Computed values

Sc2SeTe2 (space group R-3m), +0.75% shear strain between [1-100] and [11-20] | rVV10 (remark: without LO-TO splitting) | top zone-centre optical mode 252 1/cm